Computed values

amorphous Ga2O3 (a-Ga2O3), O atom (bonded to 3 Ga; 2.63 Å from the defect) at an O vacancy holding one H (charge +1; as H on metal; the missing O was bonded to 3 Ga; nearest metals Ga at 1.7 Å, Ga at 1.9 Å, Ga at 2.3 Å, Ga at 3.0 Å and Ga at 3.7 Å); r2SCAN (remark: not checked against measurements; a learned potential made the glass; without the cell's charged background, about 0.2 eV higher per unit of positive charge; with the core hole its sign may differ); initial-state O 1s core-level shift (CLS) from the mean O binding energy in the defect-free film: 0.41 eV; initial-state O 1s core-level shift (CLS) from the same atom's binding energy in the pristine structure: 0.36 eV
amorphous In-Ga-Zn-O (In:Ga:Zn = 3:1:2), O atom (bonded to 1 In and 2 Ga; 3.65 Å from the defect) at an O vacancy (charge 0; the missing O was bonded to 1 In and 2 Zn; nearest metals Zn at 1.7 Å, Zn at 1.8 Å, In at 1.8 Å, In at 3.2 Å and Ga at 3.5 Å); r2SCAN (remark: not checked against measurements; a learned potential made the glass; with the core hole its sign may differ); initial-state O 1s core-level shift (CLS) from the mean O binding energy in the defect-free film: 0.09 eV; initial-state O 1s core-level shift (CLS) from the same atom's binding energy in the pristine structure: -0.07 eV
low-density amorphous structure of InGaZnO4 at 5.53 grams per cubic centimetre, O atom (bonded to 1 In and 2 Ga; 3.24 Å from the defect) at an O vacancy (charge 0; the missing O was bonded to 2 In and 2 Ga; nearest metals Ga at 1.8 Å, In at 1.9 Å, Ga at 2.4 Å, In at 2.6 Å and Ga at 3.4 Å); r2SCAN (remark: not checked against measurements; a learned potential made the glass; with the core hole its sign may differ); initial-state O 1s core-level shift (CLS) from the mean O binding energy in the defect-free film: -0.27 eV; initial-state O 1s core-level shift (CLS) from the same atom's binding energy in the pristine structure: -0.27 eV
In-Zn-O in the amorphous phase (In:Zn at. ratio 2:1), O atom (neighbours In at 2.08 Å (which has 5 O), In at 2.18 Å (5 O), In at 2.24 Å (6 O), In at 2.53 Å (6 O); 1.98 Å from the defect) at an O vacancy (charge +2; the missing O was bonded to 3 In; nearest metals In at 2.0 Å, In at 2.0 Å, In at 2.2 Å, In at 3.4 Å and In at 3.4 Å); r2SCAN (remark: not checked against measurements; a learned potential made the glass; without the cell's charged background, about 0.2 eV higher per unit of positive charge; with the core hole its sign may differ); initial-state O 1s core-level shift (CLS) from the mean O binding energy in the defect-free film: 0.30 eV; initial-state O 1s core-level shift (CLS) from the same atom's binding energy in the pristine structure: 0.51 eV
In-Zn-O in the amorphous phase (In:Zn at. ratio 1:5), O atom (bonded to 4 Zn; 3.04 Å from the defect) at an O vacancy holding one H (charge +1; as H on metal; the missing O was bonded to 4 Zn; nearest metals Zn at 1.9 Å, Zn at 2.0 Å, Zn at 2.2 Å, Zn at 2.3 Å and Zn at 2.7 Å); r2SCAN (remark: not checked against measurements; a learned potential made the glass; without the cell's charged background, about 0.2 eV higher per unit of positive charge; with the core hole its sign may differ); initial-state O 1s core-level shift (CLS) from the mean O binding energy in the defect-free film: 0.16 eV; initial-state O 1s core-level shift (CLS) from the same atom's binding energy in the pristine structure: 0.16 eV
amorphous In2O3 (a-In2O3), O atom (bonded to 4 In; 3.71 Å from the defect) at interstitial H (charge -1; as a hydroxyl; nearest metals In at 2.6 Å, In at 2.7 Å, In at 2.7 Å, In at 2.9 Å and In at 2.9 Å); r2SCAN (remark: not checked against measurements; a learned potential made the glass; metals trap two of the electrons, and in HSE06 such forms are almost never as stable as charge +1; includes a lasting rearrangement of the glass; without the cell's charged background, about 0.2 eV higher per unit of positive charge; with the core hole its sign may differ); initial-state O 1s core-level shift (CLS) from the mean O binding energy in the defect-free film: -0.27 eV; initial-state O 1s core-level shift (CLS) from the same atom's binding energy in the pristine structure: -0.15 eV
amorphous Ga-Zn oxide (Ga:Zn = 2:1), O atom (bonded to 1 Ga and 2 Zn; 3.36 Å from the defect) at interstitial H (charge -1; as H on metal; nearest metals Ga at 1.6 Å, Ga at 2.7 Å, Zn at 2.8 Å, Zn at 3.0 Å and Ga at 3.0 Å); r2SCAN (remark: not checked against measurements; a learned potential made the glass; usually not the lowest form at this charge; includes a lasting rearrangement of the glass; without the cell's charged background, about 0.2 eV higher per unit of positive charge; with the core hole its sign may differ); initial-state O 1s core-level shift (CLS) from the mean O binding energy in the defect-free film: -0.78 eV; initial-state O 1s core-level shift (CLS) from the same atom's binding energy in the pristine structure: -0.53 eV
amorphous In-Ga-Zn-O (In:Ga:Zn = 10:1:1), O atom (bonded to 2 In and 1 Zn; 2.89 Å from the defect) at an O vacancy with one H 2.6 Å away (charge -1; as H on metal; the missing O was bonded to 3 In; the metals nearest to the vacant site are In at 1.9 Å, In at 2.2 Å, In at 2.3 Å, In at 2.9 Å and Zn at 3.2 Å); r2SCAN (remark: not checked against measurements; a learned potential made the glass; it may ionize in a larger cell; metals trap two of the electrons, and in HSE06 such forms are almost never as stable as charge +1; without the cell's charged background, about 0.2 eV higher per unit of positive charge; with the core hole its sign may differ); initial-state O 1s core-level shift (CLS) from the mean O binding energy in the defect-free film: -0.24 eV; initial-state O 1s core-level shift (CLS) from the same atom's binding energy in the pristine structure: 0.08 eV
amorphous In-Ga-Zn oxide (In:Ga:Zn = 1:4:1), O atom (bonded to 2 Ga and 1 Zn; 2.62 Å from the defect) at an O vacancy holding two H (charge 0; as two H on metals; the missing O was bonded to 2 Ga and 1 Zn; nearest metals Ga at 1.8 Å, Ga at 2.4 Å, Zn at 2.6 Å, Ga at 3.0 Å and Ga at 3.6 Å); r2SCAN (remark: not checked against measurements; a learned potential made the glass; includes a lasting rearrangement of the glass; with the core hole its sign may differ); initial-state O 1s core-level shift (CLS) from the mean O binding energy in the defect-free film: 0.10 eV; initial-state O 1s core-level shift (CLS) from the same atom's binding energy in the pristine structure: 0.52 eV
In-Zn-O in the amorphous phase (In:Zn at. ratio 1:2), O atom (bonded to 2 In and 2 Zn; to 2 In and 3 Zn without the defect; 3.44 Å from the defect) at an O vacancy holding two H (charge +2; as one H on metal and a hydroxyl; the missing O was bonded to 2 In and 2 Zn; nearest metals In at 2.1 Å, Zn at 2.1 Å, Zn at 2.4 Å, In at 2.8 Å and Zn at 3.0 Å); r2SCAN (remark: not checked against measurements; a learned potential made the glass; without the cell's charged background, about 0.2 eV higher per unit of positive charge; with the core hole its sign may differ); initial-state O 1s core-level shift (CLS) from the mean O binding energy in the defect-free film: -0.29 eV; initial-state O 1s core-level shift (CLS) from the same atom's binding energy in the pristine structure: 0.06 eV
Ga-Zn-O in the amorphous phase (Ga:Zn at. ratio 5:1), O atom (bonded to 2 Ga and 2 Zn; 3.61 Å from the defect) at an O vacancy (charge +2; the missing O was bonded to 3 Ga; nearest metals Ga at 2.0 Å, Ga at 2.2 Å, Ga at 2.2 Å, Ga at 3.1 Å and Ga at 3.6 Å); r2SCAN (remark: not checked against measurements; a learned potential made the glass; without the cell's charged background, about 0.2 eV higher per unit of positive charge; with the core hole its sign may differ); initial-state O 1s core-level shift (CLS) from the mean O binding energy in the defect-free film: 0.69 eV; initial-state O 1s core-level shift (CLS) from the same atom's binding energy in the pristine structure: 0.56 eV
In-Ga-O in the amorphous phase (In:Ga at. ratio 1:2), O atom (bonded to 2 In and 1 Ga; to 3 In and 1 Ga without the defect; 2.20 Å from the defect) at an O vacancy (charge +2; the missing O was bonded to 1 In and 2 Ga; nearest metals Ga at 2.4 Å, In at 2.5 Å, Ga at 2.5 Å, In at 3.1 Å and Ga at 3.6 Å); r2SCAN (remark: not checked against measurements; a learned potential made the glass; includes a lasting rearrangement of the glass; without the cell's charged background, about 0.2 eV higher per unit of positive charge; with the core hole its sign may differ); initial-state O 1s core-level shift (CLS) from the mean O binding energy in the defect-free film: 0.13 eV; initial-state O 1s core-level shift (CLS) from the same atom's binding energy in the pristine structure: 0.10 eV
amorphous In-Ga-Zn oxide (In:Ga:Zn = 1:1:4), O atom (bonded to 1 In, 1 Ga and 1 Zn; 3.42 Å from the defect) at interstitial H (charge -1; as a hydroxyl; nearest metals Zn at 2.4 Å, Ga at 2.6 Å, Zn at 2.6 Å, Ga at 2.7 Å and Zn at 2.8 Å); r2SCAN (remark: not checked against measurements; a learned potential made the glass; the structure isn't a minimum in HSE06; it may ionize in a larger cell; metals trap two of the electrons, and in HSE06 such forms are almost never as stable as charge +1; includes a lasting rearrangement of the glass; without the cell's charged background, about 0.2 eV higher per unit of positive charge; with the core hole its sign may differ); initial-state O 1s core-level shift (CLS) from the mean O binding energy in the defect-free film: 0.04 eV; initial-state O 1s core-level shift (CLS) from the same atom's binding energy in the pristine structure: -0.29 eV
amorphous In-Ga-Zn-O (In:Ga:Zn = 1:3:6), O atom (bonded to 4 Zn; 3.32 Å from the defect) at interstitial H (charge -1; as H on metal; nearest metals Zn at 1.6 Å, Zn at 1.8 Å, Ga at 2.5 Å, Zn at 3.1 Å and In at 3.2 Å); r2SCAN (remark: not checked against measurements; a learned potential made the glass; usually not the lowest form at this charge; without the cell's charged background, about 0.2 eV higher per unit of positive charge; with the core hole its sign may differ); initial-state O 1s core-level shift (CLS) from the mean O binding energy in the defect-free film: -0.18 eV; initial-state O 1s core-level shift (CLS) from the same atom's binding energy in the pristine structure: 0.11 eV
In-Ga-O in the amorphous phase (In:Ga at. ratio 1:5), O atom (bonded to 3 Ga; 3.62 Å from the defect) at an O vacancy holding two H (charge +2; as one H on metal and a hydroxyl; the missing O was bonded to 1 In and 2 Ga; nearest metals Ga at 1.8 Å, Ga at 1.9 Å, In at 2.5 Å, Ga at 3.2 Å and Ga at 3.6 Å); r2SCAN (remark: not checked against measurements; a learned potential made the glass; without the cell's charged background, about 0.2 eV higher per unit of positive charge; with the core hole its sign may differ); initial-state O 1s core-level shift (CLS) from the mean O binding energy in the defect-free film: 0.41 eV; initial-state O 1s core-level shift (CLS) from the same atom's binding energy in the pristine structure: 0.23 eV
amorphous In-Ga-Zn-O (In:Ga:Zn = 1:1:2), O atom (bonded to 2 In and 2 Zn; 2.94 Å from the defect) at interstitial H (charge -1; as H on metal; nearest metals Ga at 1.7 Å, In at 1.9 Å, Zn at 2.8 Å, Zn at 2.9 Å and Zn at 3.2 Å); r2SCAN (remark: not checked against measurements; a learned potential made the glass; usually not the lowest form at this charge; without the cell's charged background, about 0.2 eV higher per unit of positive charge; with the core hole its sign may differ); initial-state O 1s core-level shift (CLS) from the mean O binding energy in the defect-free film: -0.45 eV; initial-state O 1s core-level shift (CLS) from the same atom's binding energy in the pristine structure: -0.15 eV
Ga-Zn-O in the amorphous phase (Ga:Zn at. ratio 1:5), O atom (bonded to 4 Zn; 3.69 Å from the defect) at an O vacancy holding one H (charge +1; as H on metal; the missing O was bonded to 1 Ga and 2 Zn; nearest metals Ga at 1.8 Å, Zn at 1.9 Å, Zn at 2.4 Å, Zn at 3.3 Å and Zn at 3.6 Å); r2SCAN (remark: not checked against measurements; a learned potential made the glass; without the cell's charged background, about 0.2 eV higher per unit of positive charge; with the core hole its sign may differ); initial-state O 1s core-level shift (CLS) from the mean O binding energy in the defect-free film: 0.05 eV; initial-state O 1s core-level shift (CLS) from the same atom's binding energy in the pristine structure: 0.10 eV
amorphous Ga-Zn oxide (Ga:Zn = 1:1), O atom (bonded to 1 Ga and 2 Zn; 3.90 Å from the defect) at interstitial H (charge -1; as H on metal; nearest metals Ga at 1.6 Å, Zn at 2.1 Å, Ga at 2.9 Å, Zn at 3.0 Å and Zn at 3.3 Å); r2SCAN (remark: not checked against measurements; a learned potential made the glass; usually not the lowest form at this charge; without the cell's charged background, about 0.2 eV higher per unit of positive charge; with the core hole its sign may differ); initial-state O 1s core-level shift (CLS) from the mean O binding energy in the defect-free film: -0.39 eV; initial-state O 1s core-level shift (CLS) from the same atom's binding energy in the pristine structure: -0.26 eV